{"formula": "TaMoS4", "case": "freestanding sheet, at the lattice parameters of TaMoSe4", "xc": "r2SCAN meta-GGA", "calculated bandgap [eV]": 0.00}
{"formula": "MgCdCu2O4", "sg": "P4mm", "xc": "DFT (PBEsol)", "cell volume per atom [A^3/atom]": 13.4}
{"formula": "GeSb2S4", "sg": "I-4m2", "xc": "DFT-LDA", "remark": "doubtful: it includes the strain energy of another functional's geometry", "formation energy per atom [eV atom⁻¹]": -0.28}
{"formula": "HfPtGe", "sg": "F-43m", "case": "at the lattice parameters of TiPtGe", "xc": "DFT-LDA", "mean NN distance [Å]": 2.542, "mean distance between the hafnium site and the 4 closest atoms [Å]": 2.542}